DFT results

When TaRuFe4 (F-43m) is calculated with HSE06, the density of states within about 0.2 eV of the Fermi level is 0.318 states/eV per atom, the spin polarisation near the Fermi level is -0.33 % and the largest spin moment on one atom is 3.131 μB.
When Mg3Rh3Ge (R-3m) is calculated with mBEEF, the formation energy is -0.65 eV/atom.
When KInO2 (P63/mmc) is calculated with PBE0, the lowest optical phonon at the zone centre (negative if imaginary) is 51.97 cm⁻¹.
When Cs2PbCl6 (P-3m1) is calculated with mBEEF, the electron effective mass is 0.90 m_e.
When LiK2BiCl6 (R3) is calculated with HSE06+BSE, the binding energy of the lowest direct exciton is 1.244 eV, the energy of the lowest bright exciton is 3.651 eV and the refractive index at 589 nm with excitons is 1.992.
When Ti2Pt2InSb (I-42d) is calculated with r2SCAN, the calculated band gap is 0.92 eV.
We ran rVV10 on HgSnSe (Cmme) (-1% biaxial strain in the (001) plane) and found that its calculated band gap is 0.00 eV.
We ran B3PW91 on BaSrTe2 (P4/mmm) (at 2 GPa) and found that its calculated smallest direct gap is 2.676 eV.